DFT results

When a surface Ir atom (bonded to 9 Ir, and to Si of the adsorbate; 0.1 Å above the adsorbate-free surface's top heavy atom) beside reacted SiMeCl3 (split into CH3Cl2Si (on Ir) and Cl (on Ir)) on pristine iridium (111) substrate (θ = 0.98 nm⁻²) is calculated with r2SCAN+rVV10 (remark: other products may be lower), the minimum bond distance r_min(Ir–Ir) is 2.69 Å, the maximum Ir–Ir bond length is 2.76 Å and the substrate–adsorbate bond distance d(Ir–Si) is 2.29 Å.